NaGe3 [#221] was studied in DFT (PBE) (remark: doubtful: the k-mesh, or the interpolation on it, may be too coarse), where its D(E) averaged from about 0.2 eV below to about 0.2 eV above EF equals 0.378 states/eV per atom.

NiAl5 [#12] was studied in DFT (PBE), where its D(E) averaged from about 0.2 eV below to about 0.2 eV above EF equals 0.383 states/eV per atom.

SmS [#225] was studied in revPBE, where its D(E) averaged from about 0.2 eV below to about 0.2 eV above EF equals 0.570 states/eV per atom, its mean Fermi velocity ⟨vF⟩ equals 2.057 10⁵ m/s, its spin polarization around the Fermi energy equals 80.29 % and its largest local magnetic moment (spin contribution) equals 5.995 Bohr magnetons.

La2Pd2GaAs [Imm2] was studied in DFT (PBEsol), where its D(E) averaged from about 0.2 eV below to about 0.2 eV above EF equals 0.483 states/eV per atom.

HfNb3N4 [#166] (at 6 GPa) was studied in vdW-DF-cx, where its D(E) averaged from about 0.2 eV below to about 0.2 eV above EF equals 0.385 states/eV per atom.

HgGeO3 [#155] was studied in DFT-LDA (remark: doubtful), where its D(E) averaged from about 0.2 eV below to about 0.2 eV above EF equals 0.036 states/eV per atom.

Ni3Cu3Sn2 [#6] (biaxially strained by +1.5% in the (001) plane) was studied in DFT (PBEsol), where its D(E) averaged from about 0.2 eV below to about 0.2 eV above EF equals 0.542 states/eV per atom.

Hf2VCo [#123] was studied in WC, where its D(E) averaged from about 0.2 eV below to about 0.2 eV above EF equals 1.122 states/eV per atom and its mean Fermi velocity ⟨vF⟩ equals 2.962 10⁵ m/s.

ordered Mg0.5Zn0.5Ni [#225] was studied in DFT-LDA, where its D(E) averaged from about 0.2 eV below to about 0.2 eV above EF equals 0.553 states/eV per atom and its mean Fermi velocity ⟨vF⟩ equals 4.702 10⁵ m/s.

NbN [P63mc] was studied in PW91, where its D(E) averaged from about 0.2 eV below to about 0.2 eV above EF equals 0.306 states/eV per atom, its mean Fermi velocity ⟨vF⟩ equals 3.147 10⁵ m/s and its total energy with respect to the NaCl-type structure equals 169.8 meV atom⁻¹.

Within DFT (PBEsol), Tl2OsCl3Br3 [Fmm2] (+2.4% biaxial strain in the (001) plane) is found to have a D(E) averaged from about 0.2 eV below to about 0.2 eV above EF of 0.504 states/eV per atom, a spin polarization around the Fermi energy of -95.31 %, a largest local magnetic moment (spin contribution) of 1.251 Bohr magnetons, a strain-induced change in total energy of 1.915 meV atom⁻¹ and a half-trace of the in-plane stress tensor (compression negative) of 0.505 GPa.

Within DFT (PBE), MnGeSe3 [R3] (remark: not the ground state) is found to have a D(E) averaged from about 0.2 eV below to about 0.2 eV above EF of 0.667 states/eV per atom and a largest local magnetic moment (spin contribution) of 3.105 Bohr magnetons.

Within r2SCAN meta-GGA, an isolated sheet of WReS2Se2 is found to have a D(E) averaged from about 0.2 eV below to about 0.2 eV above EF of 0.428 states/eV per atom.

PbGe [#186] (biaxially strained by -0.75% in the (11-20) plane) was studied in DFT-LDA, where its D(E) averaged from about 0.2 eV below to about 0.2 eV above EF equals 0.103 states/eV per atom, its strain-induced change in total energy equals 1.006 meV atom⁻¹ and its half-trace of the in-plane stress tensor (compression negative) equals -0.760 GPa.

ordered SnSi1.5Ge0.5C2 [#160] (at 1.5 GPa) was studied in optB88-vdW, where its D(E) averaged from about 0.2 eV below to about 0.2 eV above EF equals 0.180 states/eV per atom.

Within rSCAN, TiWCN [#156] (uniaxial [0001] strain of -3%) is found to have a D(E) averaged from about 0.2 eV below to about 0.2 eV above EF of 0.163 states/eV per atom, a mean Fermi velocity ⟨vF⟩ of 2.470 10⁵ m/s, a spin polarization around the Fermi energy of -17.79 % and a largest local magnetic moment (spin contribution) of 0.546 Bohr magnetons.